With DFT (r2SCAN), we obtain for fcc Cu Σ9 (221)[1-10] symmetrical tilt grain boundary with Se impurity (one impurity atom per 0.77 nm²) (remark: this method missed its lab check) a segregation energy at the most stable site, relative to a substitutional site in bulk Cu (negative = favorable segregation) of -0.64 eV.